* CsNa<sub>2</sub>AgO<sub>2</sub> (space group I4/mmm, No. 139): LDA (remark: without LO-TO splitting) top optical phonon 528 cm-1
* GdMgAsO (space group P4/nmm, No. 129): r2SCAN volume 19 Å³/atom